Calculated properties

Compound	System	Method	Remark	Result
bilayer of WSSe (S-W-Se from the bottom) in AbA BcB stacking	stacking written from the bottom layer up, anion sites capitalized	rev-vdW-DF2	not checked against measurements; sensitive to the choice of valence shells	interlayer spacing between the facing atomic planes 3.090 Å
R-stacked bilayer H-MoTe₂ in the AbA BcB configuration	under 2 GPa of vertical compressive stress, atomic planes lettered upward, capitals mark anions	rev-vdW-DF2	not checked against measurements; sensitive to the choice of valence shells	interlayer spacing between the facing atomic planes 3.195 Å
bilayer of α-In2Se3 (fourfold side down) in AbBcA BcCaB stacking	stacking written from the bottom layer up, anion sites capitalized	rev-vdW-DF2	not checked against measurements; rough, as the gap is nearly or fully closed; a layer's own planes slip at some shifts, so it may keep its form only by symmetry; sensitive to the choice of valence shells	interlayer spacing between the facing atomic planes 2.913 Å
bilayer of α-In2Se3-type In2S3 (fourfold side down) on α-In2Se3-type In2S3 (fourfold side up) in AcBbA BaAcB stacking	stacking written from the bottom layer up, anion sites capitalized	DFT-LDA	not checked against measurements; a layer's own planes slip at some shifts, so it may keep its form only by symmetry	interlayer spacing between the facing atomic planes 2.881 Å; interlayer shear mode of rigid layers 14.6 cm-1; interlayer breathing mode of rigid layers 27.3 cm-1
a parallel bilayer of ZrSe2 in AbC BcA stacking	sites lettered from the bottom, anions in capitals	r2SCAN+rVV10	-	interlayer spacing between the facing atomic planes 3.240 Å; interlayer shear mode of rigid layers 10.0 cm-1; interlayer breathing mode of rigid layers 30.1 cm-1